DFT results

formula, system, theory, heat-carrier mean free path (median) [nm], median group velocity of heat-carrying phonons [km/s], τ_median of heat-conducting phonons [ps]
rhombohedral BiI₃, at 300 K, r2SCAN+rVV10, 11, 0.98, 10